Simulation summary

[GGA-PBEsol] (110)-oriented ordered Mg0.5Zn0.5O surface (P4/mmm, #123), 17.0-Å-thick slab: ionization energy = 4.56 eV
[PBE+D2] Mo3Se2S4 (P1, #1), freestanding sheet, number of layers: 1: ionization energy = 5.63 eV
[HSE06@PBE] (11-20)-oriented BaMgC2O6 surface (R-3m, #166), 10.2-Å-thick slab: ionization energy = 7.87 eV
[RPBE] (11-20)-oriented ordered LiCl0.5I0.5 surface (R-3m, #166), 8.0-Å-thick slab: ionization energy = 5.79 eV